Simulation summary

With GGA-PBEsol, we obtain for GdNbO4 [C2/c] a net magnetic moment of 1.17 μB per atom. Calculations on titanium molybdenum rhenium sulfide (TiMoReS<sub>6</sub>) [P3m1, trigonal] with PBEsol+SOC yield a net magnetic moment of 0.03 μB per atom.